Calculated properties

Q: What does HSE06 give for the (101) surface of inverse spinel CuGa2O4 (Imma) (ending in half a plane of Cu over Ga, from the bulk band edges)?
A: The ionisation energy is 6.87 eV.

Q: What does r²SCAN give for Zn₂Si₂SbAs₃ (100) (C2, #5) (outermost layer a half layer of SbAs, subsurface ZnSi, from the bulk band edges)?
A: The ionisation energy is 5.21 eV.